First-principles data

* monoclinic Au2 O11 Ta4 (Cc): r2SCAN bulk modulus 156 GPa
* tetragonal ordered In0.5Al0.5Bi (I-42d): r2SCAN (remark: only rough, in a semimetal) ratio of the second-greatest to the greatest of the three principal plasma energies 0.99